Computed values

Mo$_{2}$SnS$_{2}$Se$_{4}$ (P3m1, trigonal) was studied in r2SCAN+rVV10, where its volume per atom equals 21.9 A^3/atom.

Within PET-OMat-S (machine-learned potential), Ga$_{7}$N$_{2}$P$_{2}$As$_{3}$ (R3m, rhombohedral) (biaxial ε$_{∥}$ = -0.75%, (0001) plane) (remark: without LO-TO splitting) is found to have a top zone-centre optical mode of 556 cm⁻¹.

Within DFT-HSE06, LaCu$_{2}$Ga$_{3}$ intermetallic (P6/mmm, hexagonal) (remark: without LO-TO splitting) is found to have a top zone-centre optical mode of 242 cm⁻¹.

Within PET-MAD-S 1.6 (machine-learned potential), the sodium yttrium indium bromide NaYIn$_{2}$Br$_{6}$ (R3, rhombohedral) (shear strain of +1.8% between the [0001] and [11$\bar{2}$0] directions) is found to have a strain energy per atom of 0.268 meV atom⁻¹ and a shear stress of 0.139 GPa.

Within DFT-PBEsol, InLaPt$_{4}$ intermetallic (F$\bar{4}$3m, cubic) is found to have a formation energy from the elements of -0.82 eV atom⁻¹.

ordered CaSe$_{0.2}$S$_{0.6}$Te$_{0.2}$ (Cm, monoclinic) was studied in LMBJ, where its hole conductivity effective mass (directional harmonic mean) equals 0.629 m_e.

Within DFT-PBEsol, Li$_{2}$GaBS$_{4}$ (I$\bar{4}$, tetragonal) is found to have a hole conductivity effective mass (directional harmonic mean) of 0.556 m_e, a Voigt–Reuss–Hill shear modulus of 27.36 GPa, a polycrystalline Young's modulus (Hill) of 70.78 GPa, an elastic modulus C$_{11}$ of 91.64 GPa and an elastic modulus C$_{12}$ of 29.87 GPa.

SrCdSi (I-4m2) was studied in HSE12s, where its volume per atom equals 27.0 A^3/atom.

Within DFT-PBEsol, the ruthenium palladium nickel germanide RuPd$_{2}$NiGe$_{2}$ (P$\bar{4}$m2, tetragonal) (uniaxially strained by +0.5% along [001]) is found to have an electronic density of states near the Fermi level (within about 0.2 eV) of 0.788 states/eV per atom, a strain energy per atom of 0.188 meV atom⁻¹ and a σ (uniaxial, tension positive) of 0.800 GPa.

Within r2SCAN+rVV10, ordered Ti$_{0.5}$Zr$_{0.5}$S$_{0.5}$Se$_{1.5}$ (P3m1, trigonal) is found to have a volume per atom of 23.2 A^3/atom.

Within HISS, Ba$_{2}$Ni$_{3}$ intermetallic (P$\bar{3}$m1, trigonal) is found to have a volume per atom of 27.8 A^3/atom.

Within r2SCAN+D3(BJ)-ATM, K$_{3}$BAs$_{2}$ (C2/c, monoclinic) is found to have a volume per atom of 30.3 A^3/atom.

chalcopyrite copper gallium ditelluride was studied in BEEF-vdW (remark: without LO-TO splitting), where its top zone-centre optical mode equals 194 cm⁻¹.

Ti3Fe2Zn (P4/mmm) was studied in DFT-r2SCAN, where its electronic density of states near the Fermi level (within about 0.4 eV) equals 0.477 states/eV per atom.

CaPdSb$_{2}$O$_{6}$ (R3, rhombohedral) was studied in DFT-r2SCAN (remark: doubtful: this method may have relaxed the cell to another structure than the given one), where its lowest zone-center optical phonon frequency (negative if imaginary) equals 44.22 cm⁻¹ and its mean electronic dielectric constant ε$_{∞}$ equals 5.303.

TiCu$_{2}$ intermetallic (P6/mmm, hexagonal) was studied in DFT-r2SCAN, where its mass density equals 7.438 g cm⁻³, its average nearest-neighbor distance equals 2.468 Å, its lattice constant a equals 4.226 Å, its unit cell dimension c equals 2.526 Å and its ⟨d⟩ from the Cu site to its 11 NNs equals 2.623 Å.

ordered ZnGa$_{0.5}$Al$_{1.5}$O$_{4}$ (R$\bar{3}$m, rhombohedral) (biaxial ε$_{∥}$ = +1.2%, (0001) plane) was studied in DFT-PBEsol, where its lowest zone-center optical phonon frequency (negative if imaginary) equals 174.9 cm⁻¹, its average κ$_{L}$ at 300 K equals 21.70 W/m-K, its phonon thermal conductivity perpendicular to the c-axis at 300 K equals 21.12 W/m-K, its lattice thermal conductivity parallel to c (300 K) equals 22.85 W/m-K and its Tr(κ$_{L}$)/3 at 300 K with zero isotopic mass variance equals 22.16 W/m-K.

La$_{2}$B$_{3}$C (Imm2, orthorhombic) was studied in MS0, where its calculated band gap E$_{g}$ equals 0.00 eV.

Within HSE06+D3, TiClI$_{3}$ (P6$_{3}$mc, hexagonal) (at a pressure of 6 GPa) is found to have a calculated band gap E$_{g}$ of 2.01 eV.

Within SCAN+rVV10, the sodium titanium selenide NaTiSe$_{2}$ (I$\bar{4}$m2, tetragonal) is found to have a formation energy from the elements of -1.12 eV atom⁻¹.

Within EAM (force field), PtPd$_{6}$Au intermetallic (Fm$\bar{3}$m, cubic) is found to have a lowest zone-center optical phonon frequency (negative if imaginary) of 70.76 cm⁻¹.

Within DFT-r2SCAN, Ru3IrGeSi3 (R3) is found to have a volume per atom of 13.5 A^3/atom.

Within DFT-PBEsol, the sodium mercury telluride Na$_{2}$HgTe$_{2}$ (I4/mmm, tetragonal) is found to have a m$_{e}$* of 0.24 m_e.

ordered HfTaSi$_{0.25}$Ge$_{0.75}$ (Amm2, orthorhombic) was studied in MACE-MPA-0 (machine-learned potential), where its lowest zone-center optical phonon frequency (negative if imaginary) equals -45.04 cm⁻¹.

Within DFT-r2SCAN, SrScPt$_{2}$Zn intermetallic (F222, orthorhombic) is found to have a volume per atom of 21.2 A^3/atom.

the calcium rhodium nickel silicide CaRhNiSi$_{2}$ (I$\bar{4}$m2, tetragonal) was studied in DFT-r2SCAN, where its volume per atom equals 15.8 A^3/atom.

Ga$_{2}$STe$_{2}$ (Imm2, orthorhombic) was studied in DFT-PBEsol (remark: without LO-TO splitting), where its top zone-centre optical mode equals 360 cm⁻¹.

Within DFT-HSE06, the barium platinum arsenide BaPt$_{2}$As (I$\bar{4}$2d, tetragonal) (uniaxially strained by -1% along [110]) is found to have a volume per atom of 27.6 A^3/atom.

Within PET-OMat-S (machine-learned potential), the platinum palladium silicide Pt$_{4}$Pd$_{3}$Si (I4/mmm, tetragonal) is found to have a lowest zone-center optical phonon frequency (negative if imaginary) of 62.71 cm⁻¹.

MgHg2ZnS4 (P3m1) was studied in PET-OMAD-S (machine-learned potential), where its bulk elastic modulus equals 61 GPa.

Within DFT-PBEsol, GaAl$_{2}$PAs$_{2}$ (I$\bar{4}$m2, tetragonal) is found to have a volume per atom of 22.0 A^3/atom.

Within DFT-r2SCAN, ordered GeS$_{1.5}$Te$_{0.5}$ (Pm, monoclinic) (remark: doubtful: it includes the strain energy of another functional's geometry) is found to have a formation energy from the elements of -0.14 eV atom⁻¹.